Q: What does ωB97M-V/SMD//B3LYP-D4 with no outer waters give for [Sn(HSO4)(H2O)4]+ in water (roughly square pyramidal, singlet, ligand bound by 1 sulfuryl O, protonated at sulfuryl O; ligand, in any protonation state: sulfate)?
A: The Wiberg bond order from Sn to the ligand's sulfuryl O is 0.26, the lowest Wiberg bond order from Sn to water is 0.17 and the highest Wiberg bond order from Sn to water is 0.33.